Computed values

r²SCAN gives As_Si at a 90° Si-core Shockley partial on the (0001) basal plane of carborundum (SiC) (space group P63mc, No. 186) (4H polytype, Burgers vector 1/3⟨1-100⟩, line along ⟨11-20⟩, glide plane (0001), core structure: glide set, with the double-period reconstruction, one defect per 12.3 Å of line) (remark: not checked against measurements) a charge transition level ε(+1/0) at the dislocation core, relative to the bulk VBM of 2.24 eV.